Simulation summary

The reaction O-H* + HfCp2Cl2 → O-Hf(C5H5)2Cl* + HCl (HfCp2Cl2 = dichlorobis(cyclopentadienyl)hafnium) at a full inhibitor layer of acetylacetone (enol) (bound by Hacac + OH* → C5H7O2* + H2O; 3.3 per nm²) on a-HfO₂ slab with 6.7 surface OH per nm² (1.19 nm² cell) was studied in optB88-vdW//r2SCAN+rVV10 (remark: not checked against measurements; from a constrained structure, not a true saddle; one patch of a glass that a learned potential made), where its energy of the transition state with respect to the separated reactants equals 2.70 eV, its activation barrier from the adsorbed state equals 3.64 eV and its ΔETS, inhibited minus uninhibited surface, each at its best site equals 3.38 eV. Within HISS, oxygen vacancy, low-density amorphous InGaZnO₄, 5.53 g/cc (168-atom sample no. 7, Fermi level at the conduction band minimum, against ½O2) (remark: a learned potential made the glass; not checked against measurements) is found to have a lowest defect formation energy over all sites, charge state +2 of 3.41 eV. O vacancy in the vicinity of the a-InGaZnO₄/a-HfO₂ interface (1.0 Å into the amorphous InGaZnO4 from interface 1) was studied in HISS (remark: one site in one model; one charge is only metastable; includes a wider rearrangement of the stack; a lower structure may be missing; the same calculation in HSE06 missed its lab check), where its ε(+2/+1) − E_VBM, a-InGaZnO₄ equals 5.20 eV. Within r2SCAN+rVV10, a free-standing (101) film of 8 cation layers cut from polar orthorhombic (Pca21) Hf0.5Zr0.5O2 (polar axis c, Hf and Zr in alternate planes, with 4 H2O taken up on each face per 37 Å² cell) (remark: not checked against measurements; it may have no barrier to the lower form; some molecules are loosely bound and turn easily; sensitive to the arrangement of H; only metastable; the k-mesh can miss a band edge) is found to have an electron affinity χ of the positively poled surface, referenced to the bulk conduction band minimum of -0.09 eV and an electron affinity χ of the negatively poled surface, referenced to the bulk conduction band minimum of 2.15 eV.